First-principles data

crystal & space group & case & method & result & measured \\
\hline
AgCu2Al3 & #123 & - & DFT-PBEsol & energy of formation -0.1 eV/atom & - \\
MnPd2Sb & Fm-3m & on the lattice of MnCo2Sb & PBE+D2 & net moment 1.0 μB/atom & unstrained MnPd2Sb (L21): saturation moment per atom 1.1 μB (spontaneous magnetisation at 4.2 or 5 K) \\
Co2NiSi6 & P-3m1 & -1.5% biaxial strain in the (0001) plane & PET-OMAD-S (machine-learned potential) & energy relative to the unstrained cell 5.902 meV/atom; mean in-plane stress, positive in tension -4.950 GPa & - \\
Mn6IrPd & #187 & - & PET-OMAD-S (machine-learned potential) & volume 11 Å³/atom & - \\
Hf2Ta2NbC5 & #166 & +1% biaxial strain in the (0001) plane & DFT-PBE & density of states within about 0.2 eV of the Fermi level 0.255 states/eV per atom; energy relative to the unstrained cell 4.313 meV/atom; mean in-plane stress, positive in tension 5.898 GPa & - \\
Hg2SeTe & #166 & - & DFT-PBEsol & energy of formation -0.1 eV/atom & - \\
CdPb4S5 & #187 & - & PET-OMat-S (machine-learned potential) & volume 32 Å³/atom & - \\
Ga2Al2AsP3 & Fmm2 & +2% uniaxial strain along [010] & HSE06@PBE & calculated smallest direct gap 2.055 eV & - \\